Calculations on a C atom (in C8H24N4Ta; bonded to 3 H and N; one of 8 alike) of the adsorbed product of the step Ta(NMe2)5 → Ta(NMe2)4* + NMe2* on clean Mo(110) surface (coverage = 0.89/nm2) with r²SCAN on r²SCAN+rVV10 geometries (remark: the product may have lower forms) yield a Bader atomic charge q(C) in the electronic ground state of 0.32 e and a max–min spread in initial-state C 1s chemical shifts among like atoms of 0.34 eV.
With r²SCAN on r²SCAN+rVV10 geometries, we obtain for a C atom (in C4H11OSi; bonded to 3 H and C) of the adsorbed product of the step O-H* + SiMe3(OEt) → O-SiMe2(OEt)* + CH4 on SiO$_2$(101) (α-cristobalite, single SiOH: 4.9 nm⁻²) (coverage = 0.61/nm2) (remark: the product may have lower forms) a Bader atomic charge q(C) in the electronic ground state of 0.10 e, a Q$_{Bader}$ of C (final state, incl. core-hole charge) of -1.08 e and an adsorbate's uptake of Bader electrons in response to core ionisation (overstates the charge transfer) of 0.06.
With r²SCAN on r²SCAN+rVV10 geometries, we obtain for a C atom (in C2H3O2; bonded to 2 O and C) of reacted acetic acid (split into C2H3O2 (on Ga) and H (on O)) on bare (010)-oriented β-Ga$_2$O$_3$ surface (coverage = 0.73/nm2) (remark: the surface is metastable, as it has a lower form; other products may be lower) a Bader atomic charge q(C) in the electronic ground state of 1.63 e.
With r²SCAN on r²SCAN+rVV10 geometries, we obtain for a C atom (bonded to 3 H and Si; one of 2 alike) of intact adsorbed SiMe2(NMe2)2 on amorphous HfO$_2$ surface at a coverage of 6.7 OH per nm² (coverage = 0.84/nm2) (remark: one small patch, and a learned potential made the glass) a Bader atomic charge q(C) in the electronic ground state of -0.79 e, a Q$_{Bader}$ of C (final state, incl. core-hole charge) of -1.42 e, an adsorbate's uptake of Bader electrons in response to core ionisation (overstates the charge transfer) of 0.09 and a max–min spread in initial-state C 1s chemical shifts among like atoms of 0.25 eV.
With r²SCAN on r²SCAN+rVV10 geometries, we obtain for a C atom (in C4H4S; bonded to H, C and S, and to Co of the surface) of reacted thiophene (rearranged) on clean Co(0001) surface (coverage = 1.19/nm2) (remark: other products may be lower) a Bader atomic charge q(C) in the electronic ground state of -0.28 e, a Q$_{Bader}$ of C (final state, incl. core-hole charge) of -1.22 e and an adsorbate's uptake of Bader electrons in response to core ionisation (overstates the charge transfer) of 0.92.
Calculations on a C atom (bonded to 3 H and N; one of 10 alike) of intact adsorbed Ta(NMe2)5 on amorphous InGaZnO4 with 6.9 OH per nm² (coverage 0.86 per nm²) with r²SCAN on r²SCAN+rVV10 geometries (remark: one small patch, and a learned potential made the glass; the surface is metastable, as it has a lower form; at best metastable, as a reacted form is lower) yield a Bader atomic charge q(C) in the electronic ground state of 0.37 e, a Q$_{Bader}$ of C (final state, incl. core-hole charge) of -0.79 e, an adsorbate's uptake of Bader electrons in response to core ionisation (overstates the charge transfer) of 0.08 and a max–min spread in initial-state C 1s chemical shifts among like atoms of 0.79 eV.
Calculations on a C atom (bonded to 2 H and 2 C; one of 2 alike) of intact adsorbed BuNH2 on bare TiN(100) surface (coverage = 0.86/nm2) with r²SCAN on r²SCAN+rVV10 geometries yield a Bader atomic charge q(C) in the electronic ground state of 0.10 e and a max–min spread in initial-state C 1s chemical shifts among like atoms of 0.10 eV.
With r²SCAN on r²SCAN+rVV10 geometries, we obtain for a C atom (bonded to 3 H and Si; one of 8 alike) of gaseous octamethylcyclotetrasiloxane (OMCTS) (isolated-molecule calculation) a Bader atomic charge q(C) in the electronic ground state of -0.78 e and a Q$_{Bader}$ of C (final state, incl. core-hole charge) of -1.41 e.
With r²SCAN on r²SCAN+rVV10 geometries, we obtain for a C atom (in C8H20N2Si; bonded to 3 H and C; one of 4 alike) of reacted SiH2(NEt2)2 (split into C8H20N2Si (on Ru) and 2 × H (on Ru)) on bare Ru(0001) (coverage 0.63 per nm²) (remark: other products may be lower) a Bader atomic charge q(C) in the electronic ground state of 0.01 e and a max–min spread in initial-state C 1s chemical shifts among like atoms of 0.51 eV.
With r²SCAN on r²SCAN+rVV10 geometries, we obtain for a C atom (bonded to H, O and 2 C) of intact adsorbed iPrOH on bare NiAl(110) surface (coverage = 1.08/nm2) (remark: the hole is probably overscreened in this small cell) a Q$_{Bader}$ of C (final state, incl. core-hole charge) of -0.63 e and an adsorbate's uptake of Bader electrons in response to core ionisation (overstates the charge transfer) of 0.42.
With r²SCAN on r²SCAN+rVV10 geometries, we obtain for a C atom (bonded to 3 H and O) of intact adsorbed MeOH on bare NiSi(010), in the setting Pnma, whose b is the shortest axis (coverage 0.89 per nm²) (remark: the thin slab distorts; the surface is metastable, as it has a lower form) a Bader atomic charge q(C) in the electronic ground state of 0.32 e, a Q$_{Bader}$ of C (final state, incl. core-hole charge) of -0.67 e and an adsorbate's uptake of Bader electrons in response to core ionisation (overstates the charge transfer) of 0.47.
Calculations on a C atom (in C5O5W; bonded to O and W, and to 3 W of the surface; C-O 1.38 Å, C-W 2.25 Å, C-surface W 2.09 to 2.27 Å) of reacted W(CO)6 (split into C5O5W (on W) and CO (on W)) on bare W(110) (coverage 0.88 per nm²) with r²SCAN on r²SCAN+rVV10 geometries (remark: other products may be lower) yield a Bader atomic charge q(C) in the electronic ground state of -0.38 e, a Q$_{Bader}$ of C (final state, incl. core-hole charge) of -0.83 e and an adsorbate's uptake of Bader electrons in response to core ionisation (overstates the charge transfer) of 1.05.
With r²SCAN on r²SCAN+rVV10 geometries, we obtain for a C atom (bonded to H, C and N, and to Ir of the surface; one of 2 alike) of intact adsorbed pyrrole on clean Ir(111) surface (coverage = 0.98/nm2) a Bader atomic charge q(C) in the electronic ground state of 0.17 e, a Q$_{Bader}$ of C (final state, incl. core-hole charge) of -0.79 e and an adsorbate's uptake of Bader electrons in response to core ionisation (overstates the charge transfer) of 0.86.
With r²SCAN on r²SCAN+rVV10 geometries, we obtain for a C atom (bonded to H, 2 C and Ru, and to Si of the surface) of intact adsorbed RuCp2 on bare (0001)-oriented β-Si$_3$N$_4$ surface (coverage = 0.67/nm2) (remark: the surface is metastable, as it has a lower form; partly dissociated, with a bond stretched by over 18%) a Bader atomic charge q(C) in the electronic ground state of -0.59 e, a Q$_{Bader}$ of C (final state, incl. core-hole charge) of -1.25 e and an adsorbate's uptake of Bader electrons in response to core ionisation (overstates the charge transfer) of 0.37.
Calculations on a C atom (in C6H16HfN2; bonded to 2 H, N and C; C-N 1.45 Å, C-C 1.53 Å) of the adsorbed product of the step O-H* + O-Hf(NEtMe)3* → (O)2Hf(NEtMe)2* + HNEtMe (earlier: Hf(NEtMe)4 binds at O-H and loses NEtMe as HNEtMe) on hydroxylated (0001) surface of α-Al$_2$O$_3$ with a bridging OH density of 15.3 nm⁻² (coverage = 0.73/nm2) with r²SCAN on r²SCAN+rVV10 geometries (remark: the product may have lower forms) yield a Bader atomic charge q(C) in the electronic ground state of 0.44 e, a Q$_{Bader}$ of C (final state, incl. core-hole charge) of -0.72 e and an adsorbate's uptake of Bader electrons in response to core ionisation (overstates the charge transfer) of 0.15.
Calculations on a C atom (bonded to 3 H and C; one of 2 alike) of intact adsorbed iPrOH on bare RuAl(110) surface (coverage = 1.00/nm2) with r²SCAN on r²SCAN+rVV10 geometries yield a Bader atomic charge q(C) in the electronic ground state of 0.04 e, a Q$_{Bader}$ of C (final state, incl. core-hole charge) of -1.11 e, an adsorbate's uptake of Bader electrons in response to core ionisation (overstates the charge transfer) of 0.34 and a max–min spread in initial-state C 1s chemical shifts among like atoms of 0.09 eV.
With r2SCAN, we obtain for carbon on an arsenic site at an antiphase domain boundary lying on (110) in indium monoarsenide (space group F$\bar{4}$3m) (after shear displacement parallel to the boundary plane, starting from the ideal structure, defect charge q = -1) a Bader charge on C at the site closest to the fault plane of -1.22 e, a d$_{min}$(C–X) at the site nearest the fault plane, X = any neighboring atom of 2.017 Å, a Bader charge on C in the bulk-like region far from the fault of -1.36 e and a shortest bond length of C in the bulk-like region away from the fault of 2.231 Å.
With r²SCAN on r²SCAN+rVV10 geometries, we obtain for a C atom (bonded to 3 H and N; one of 2 alike) of intact adsorbed SiMe3(NMe2) on bare GaAs(110) surface (coverage = 0.74/nm2) a Bader atomic charge q(C) in the electronic ground state of 0.26 e, a Q$_{Bader}$ of C (final state, incl. core-hole charge) of -0.83 e, an adsorbate's uptake of Bader electrons in response to core ionisation (overstates the charge transfer) of 0.17 and a max–min spread in initial-state C 1s chemical shifts among like atoms of 0.09 eV.
Calculations on a C atom (in C4H12HfN2; bonded to 3 H and N; C-N 1.47 Å; one of 3 alike) of the adsorbed product of the step Hf(NMe2)3* → Hf(NMe2)2* + NMe2* (earlier: Hf(NMe2)4 dissociates at its bond to NMe2) on bare wurtzite ZnO(10$\bar{1}$0) surface (coverage = 0.75/nm2) with r²SCAN on r²SCAN+rVV10 geometries (remark: the product may have lower forms) yield a Bader atomic charge q(C) in the electronic ground state of 0.34 e, a Q$_{Bader}$ of C (final state, incl. core-hole charge) of -0.77 e, an adsorbate's uptake of Bader electrons in response to core ionisation (overstates the charge transfer) of 0.22 and a max–min spread in initial-state C 1s chemical shifts among like atoms of 0.17 eV.
Calculations on a C atom (bonded to O and S, and to Co of the surface) of intact adsorbed COS on CoSi$_2$(111) (bare, Si-Co-Si termination) (coverage = 0.91/nm2) with r²SCAN on r²SCAN+rVV10 geometries (remark: at best metastable, as a reacted form is lower) yield a Bader atomic charge q(C) in the electronic ground state of 0.36 e, a Q$_{Bader}$ of C (final state, incl. core-hole charge) of -0.47 e and an adsorbate's uptake of Bader electrons in response to core ionisation (overstates the charge transfer) of 1.07.
Calculations on a C atom (in CHO2; bonded to H and 2 O) of reacted HCOOH (split into CHO2 (on Zr) and H (on O)) on bare monoclinic ZrO2(-111) (coverage 0.75 per nm²) with r²SCAN on r²SCAN+rVV10 geometries (remark: other products may be lower) yield a Bader atomic charge q(C) in the electronic ground state of 1.67 e.
Calculations on a C atom (bonded to 3 H and Si; one of 4 alike) of intact adsorbed SiMe3(NHSiMe3) on clean, distorted cubic TaN(100) surface (coverage = 0.65/nm2) with r²SCAN on r²SCAN+rVV10 geometries (remark: the thin slab distorts; the surface is metastable, as it has a lower form; at best metastable, as a reacted form is lower; the hole is probably overscreened in this small cell) yield a Q$_{Bader}$ of C (final state, incl. core-hole charge) of -1.45 e and an adsorbate's uptake of Bader electrons in response to core ionisation (overstates the charge transfer) of 0.59.
Calculations on a C atom (bonded to 3 H and C; one of 2 alike) of intact adsorbed acetylacetone (enol) on unpassivated germanium (100) in the p(2×2) tilted-dimer structure (coverage = 0.78/nm2) with r²SCAN on r²SCAN+rVV10 geometries yield a Bader atomic charge q(C) in the electronic ground state of 0.03 e, a Q$_{Bader}$ of C (final state, incl. core-hole charge) of -1.12 e, an adsorbate's uptake of Bader electrons in response to core ionisation (overstates the charge transfer) of 0.24 and a max–min spread in initial-state C 1s chemical shifts among like atoms of 0.07 eV.
Calculations on a C atom (bonded to 3 C and Ti; one of 5 alike) of gaseous trimethoxo(pentamethylcyclopentadienyl)titanium (Ti(C5Me5)(OMe)3) (isolated-molecule calculation) with r²SCAN on r²SCAN+rVV10 geometries yield a Bader atomic charge q(C) in the electronic ground state of -0.26 e, a Q$_{Bader}$ of C (final state, incl. core-hole charge) of -1.26 e and a max–min spread in initial-state C 1s chemical shifts among like atoms of 0.13 eV.